Calculated properties

## NaTaO₃ crystallized in a perovskite lattice, (111)-oriented film under +2% biaxial strain, space group P21/c
DFT-PBEsol results
remark: not checked against measurements
strain energy relative to the unstrained cell: 33.8 meV per formula unit
avg. in-plane stress (tensile +, compressive −): 4.9 GPa